Simulation summary

Ac₃Fe₂O₉ in P3̄m1
functional: r2SCAN+U
modulus of rigidity (G): 59 GPa
elastic modulus (E): 156 GPa

N₁₀Sc₅Zr₄ in C2/m
functional: DFT (r2SCAN)
mass density: 5.25 g/cm^3
energy above the lowest-energy combination of other phases: 45 meV atom⁻¹
E_coh per atom: 6.77 eV per atom
density of states at the Fermi energy: 0.12 per eV per atom

Sc₂SiTe in R3̄m, temperature: 300, mass of: Te, mass: 28.1
functional: Boltzmann equation in the hybrid HSE06, with Te's mass set to 28.1
HSE06-BTE average phonon linewidth normalized by frequency at 300 K with mass substitution on one element: 0.60 %
coherence fraction κ_C/κ_L at 300 K (HSE06 phonon BTE, one element's mass changed): 0.64 %
proportion of heat-carrying phonon scattering due to 4-phonon interactions at 300 K (Peierls-Boltzmann equation, HSE06 hybrid functional, one element assigned a different mass): 9.7 %
MFP above which phonons carry half of the heat at 300 K (HSE06 Boltzmann transport, mass of one element altered): 28.5 nm

GeLi₂S₃ in Cmc2₁
functional: DFT (r2SCAN)
ΔE_f: -1.03 eV per atom

B₄Ba₇S₁₃ in C2/c
functional: hybrid DFT (HSE06)
magnetic moment: 0.00 μ_B/atom

Nb₂O₈Rb₃Sc in P3̄m1
functional: DFT (r2SCAN)
ΔE_f: -2.81 eV per atom

YInO3 in P63cm
functional: DFT (r2SCAN)
B_0: 158 GPa

enargite AsCu₃S₄, (010) surface
functional: DFT (r2SCAN)
surface energy σ: 0.29 J/m2

AlCrO₈W₂ in Cm
functional: r2SCAN+U
modulus of rigidity (G): 110 GPa
elastic modulus (E): 285 GPa

Ge2SbTe4 in C2/m
functional: r2SCAN+rVV10
cell volume per atom: 30.1 Å3/atom

ottemannite Sn2S3 in Pnma
functional: strained cells' stresses (r2SCAN+rVV10)
P-wave modulus (AMSET input): 56 GPa

Ti3WN6 in Cmc21
functional: Boltzmann equation in r2SCAN
wave-like tunneling fraction of the lattice thermal conductivity at 300 K from the Boltzmann transport equation with r2SCAN: 12.39 %
lattice thermal conductivity anisotropy ratio κ_max/κ_min at 300 K (BTE, r2SCAN): 2.37
κ_lat along the lowest-conductivity axis (T = 300 K, BTE, r²SCAN): 2.73 W/m·K
⟨Γ/ω⟩ (phonon BTE, r2SCAN, 300 K): 2.35 %
average κ_L at 300 K (BTE, r2SCAN): 5.04 W/m·K
average lattice thermal conductivity at 300 K for a grain size of 20 nm (r2SCAN): 2.88 W/m·K

ScCoSi in Pnma
functional: Meep, on r2SCAN
extinction ratio of the wire grid at 248 nm: 31.6 dB
transmission of the wire grid at 248 nm: 45 %

Cs₂GeLi₂O₄ in P1̄, (100) surface
functional: DFT (r2SCAN)
surface energy σ: 0.34 J/m2

B₆Co₂₀Mn₃ in Fm3̄m
functional: DFT (r2SCAN)
mass density: 8.21 g/cm^3
energy above the lowest-energy combination of other phases: 45 meV atom⁻¹
E_coh per atom: 4.98 eV per atom

SeSn in R3m
functional: r2SCAN+rVV10
ΔE_f: -0.44 eV per atom
experimental value: SeSn (Pnma): formation enthalpy -88.7 kJ/mol (298.15 K)

2H-CuScO2 in P63/mmc, gap: HSE06, wavelength: 589, thickness: 500
functional: an independent-particle absorption spectrum (r2SCAN, shifted to HSE06's gap)
calculated optical absorption edge minus bandgap: 0.08 eV
RI at 589 nm: 2.30
birefringence at a wavelength of 589 nm: 0.205

Mg₂Ni₃Si Laves phase
functional: G₀W₀@r2SCAN
G0W0 quasiparticle lifetime of electrons 2 eV above the Fermi level: 6.1 fs
electron λ_inel (2 eV, G₀W₀): 4.3 nm
electron λ_inel (5 eV, G₀W₀): 1.7 nm
τ_h at 2 eV (G₀W₀): 3.1 fs
G0W0 hole inelastic mean free path at 2 eV: 0.45 nm

perovskite CrO₃Sc, (121) surface
functional: DFT (r2SCAN)
surface energy σ: 1.65 J/m2

perovskite CrO₃Y
functional: r2SCAN with the gap of HSE06, with independent particles
extinction coefficient κ of the film at a wavelength of 193 nm: 0.34
Re(ñ) of the film at 193 nm: 2.55

Cu2Ga2Te3S in C2
functional: Boltzmann equation in r2SCAN+rVV10
wave-like tunneling fraction of the lattice thermal conductivity at 300 K from the Boltzmann transport equation with r2SCAN: 0.76 %
lattice thermal conductivity anisotropy ratio κ_max/κ_min at 300 K (BTE, r2SCAN): 1.07
κ_lat along the lowest-conductivity axis (T = 300 K, BTE, r²SCAN): 7.83 W/m·K
mean fractional phonon linewidth ⟨Γ/ω⟩ at T = 300 K from vdW-corrected r²SCAN: 1.3 %
average κ_L at 300 K (BTE, r2SCAN): 8.10 W/m·K

CaLa2Se4 in I-42d
functional: r2SCAN+rVV10
modulus of rigidity (G): 33 GPa
elastic modulus (E): 85 GPa

Ti3Ag2 in I4/mmm
functional: DFT (r2SCAN)
ΔE_f: 0.00 eV per atom

Cr₂O₈SnTe in Cmmm
functional: Boltzmann equation in r2SCAN+U
remark: without scattering by spins
ratio of maximum to minimum directional lattice thermal conductivity at 300 K from the Boltzmann transport equation with r2SCAN+U: 1.85
smallest principal value of the lattice thermal conductivity tensor at 300 K from the Boltzmann transport equation with r²SCAN+U: 25.68 W/m·K
r2SCAN+U direction-averaged lattice thermal conductivity κ_L at 300 K: 35.5 W/m·K